Simulation summary

Formula & Space group & Theory & Energy of formation [eV per atom] \\
\hline
Re2P & No. 62 & r2SCAN+D4 & -0.34 \\